{"compound": "Mg2GeSe4", "space_group": "Pnma", "method": "strained cells' stresses (r2SCAN+rVV10)", "longitudinal modulus CL as entered in AMSET [GPa]": 85}
{"compound": "Ag2CdSiS4", "space_group": "Pc, no. 7", "system": "temperature: 600, bands: hse06, carriers: electrons, doping: 19", "method": "strained cells' stresses (r2SCAN)", "longitudinal modulus CL as entered in AMSET [GPa]": 82}
{"compound": "MgZn2Se3", "space_group": "Cc", "method": "strained cells' stresses (r2SCAN)", "longitudinal modulus CL as entered in AMSET [GPa]": 92}
{"compound": "Mg2Sn2As3P", "space_group": "C2, no. 5", "system": "temperature: 900, bands: hse06, carriers: electrons, doping: 19", "method": "strained cells' stresses (r2SCAN)", "longitudinal modulus CL as entered in AMSET [GPa]": 90}
{"compound": "Ag2MgSiTe4", "space_group": "I-4", "method": "strained cells' stresses (r2SCAN+rVV10)", "longitudinal modulus CL as entered in AMSET [GPa]": 64}
{"compound": "Zn2SnGeAs4", "space_group": "I-4, no. 82", "method": "strained cells' stresses (r2SCAN)", "longitudinal modulus CL as entered in AMSET [GPa]": 118}
{"compound": "InGeSe", "space_group": "R-3m, no. 166", "method": "strained cells' stresses (r2SCAN+rVV10)", "longitudinal modulus CL as entered in AMSET [GPa]": 62}
{"compound": "CdGaSbTe", "space_group": "Pca2_1, no. 29", "system": "temperature: 600, bands: hse06, carriers: holes, doping: 19", "method": "strained cells' stresses (r2SCAN+rVV10)", "longitudinal modulus CL as entered in AMSET [GPa]": 76}
{"compound": "MgZn2S3", "space_group": "Cmc2_1, no. 36", "method": "strained cells' stresses (r2SCAN+rVV10)", "longitudinal modulus CL as entered in AMSET [GPa]": 111}
{"compound": "Ga3AlSe4", "space_group": "P6_3mc, no. 186", "method": "strained cells' stresses (r2SCAN+rVV10)", "longitudinal modulus CL as entered in AMSET [GPa]": 58}
{"compound": "Al4SnSb2Te", "space_group": "I-42m, no. 121", "method": "strained cells' stresses (r2SCAN+rVV10)", "longitudinal modulus CL as entered in AMSET [GPa]": 91}
{"compound": "NaAs", "space_group": "P2_12_12_1, no. 19", "method": "strained cells' stresses (r2SCAN)", "longitudinal modulus CL as entered in AMSET [GPa]": 40}
{"compound": "Ag2CdSiTe4", "space_group": "I-42m, no. 121", "method": "strained cells' stresses (r2SCAN+rVV10)", "longitudinal modulus CL as entered in AMSET [GPa]": 66}
{"compound": "CdSbP", "space_group": "C2, no. 5", "method": "strained cells' stresses (r2SCAN+rVV10)", "longitudinal modulus CL as entered in AMSET [GPa]": 70}
{"compound": "Ca3(BO3)P", "space_group": "P63/mmc", "method": "strained cells' stresses (r2SCAN)", "longitudinal modulus CL as entered in AMSET [GPa]": 137}
{"compound": "CdAlSbSe", "space_group": "Pmn2_1, no. 31", "system": "temperature: 600, bands: hse06, carriers: holes, doping: 19", "method": "strained cells' stresses (r2SCAN+rVV10)", "longitudinal modulus CL as entered in AMSET [GPa]": 83}